Simulation summary

| compound | symmetry | system | method | remark | result |
|---|---|---|---|---|---|
| Tl<sub>2</sub>Ti(IO<sub>3</sub>)<sub>6</sub> | R-3 | - | DFT-r2SCAN | without LO-TO splitting | highest Γ-point phonon frequency 842 cm-1 |
| CaYCuS<sub>3</sub> | Cmcm | - | DFT-r2SCAN | - | ε(0) 16 |
| Cu<sub>2</sub>CdGeSe<sub>2</sub>S<sub>2</sub> | C2 | Cd 3d5/2 core level | DFT-HSE06 | - | binding energy below the valence band edge 402.45 eV |
| CdZn<sub>3</sub>O<sub>4</sub> | P3m1 | free carriers (electrons) | r2SCAN+SOC | The undoped crystal's own electrons and holes change the coefficient by 10 μV/K or more up to 10¹⁸ per cm³ at 900 K, and the second set's often at heavier doping and lower temperature too. Those values hang on the gap, and on giving electrons and holes the same relaxation time. r2SCAN usually makes a gap too narrow. HSE06 gives these bands a gap of 1.70 eV | thermopower at 300 K for a doping level of 1e+18 cm⁻³ -254 μV/K; thermopower at 300 K for a doping level of 1e+19 cm⁻³ -97 μV/K; thermopower at 300 K for a doping level of 1e+20 cm⁻³ -29 μV/K |
| La<sub>4</sub>N<sub>2</sub>Te<sub>3</sub> | Pnma | temperature: 600 K | r2SCAN+rVV10 | - | lattice thermal conductivity 0.86 W/mK; lattice thermal conductivity without isotope scattering 0.87 W/mK; κ<sub>lat</sub> (grain size 100 nm) 0.76 W/mK; thermal diffusivity α (lattice only) 0.61 mm²/s; isochoric heat capacity Cv 1.42 MJ/(m³ K); anharmonic phonon linewidth as a percentage of phonon frequency (weighted by heat capacity) 3.8 |
| platinum(IV) sulfide (PtS<sub>2</sub>) | R-3m | - | r2SCAN+rVV10 and r2SCAN | - | strongest IR peak position 315 cm-1; intensity of the strongest IR band 331 km/mol; ΣI_IR 355 km/mol; highest longitudinal-optic (LO) polar mode frequency 338 cm-1 |
| HgC<sub>4</sub>N<sub>2</sub>H<sub>4</sub>Cl<sub>2</sub> | C2/m | free carriers (electrons) | r2SCAN+SOC | - | thermopower at 900 K for a doping level of 1e+18 cm⁻³ -710 μV/K; thermopower at 900 K for a doping level of 1e+19 cm⁻³ -512 μV/K; thermopower at 900 K for a doping level of 1e+20 cm⁻³ -315 μV/K; thermopower at 900 K for a doping level of 1e+21 cm⁻³ -129 μV/K |
| Co3Cr4(PO4)6 | P-1 | - | r2SCAN+U | without LO-TO splitting | highest Γ-point phonon frequency 1238 cm-1 |